With DD-PBE0, we obtain for N_O in low-density a-InGaZnO4 (5.24 g/cm³) (O site with Ga–O = 1.83 Å, Zn–O = 1.98 Å and In–O = 2.05 Å before defect formation) (remark: a learned potential made the glass; not checked against measurements, and a related check on crystals missed; one site in one model) an O vacancy filling energy relative to ½N2 (q = 0 empty, q = -1 filled, EF at the CBM, negative if exothermic) of 0.20 eV and an O vacancy filling energy relative to ½N2 (q = +2 empty, q = -1 filled, EF at the CBM, negative if exothermic) of -1.99 eV.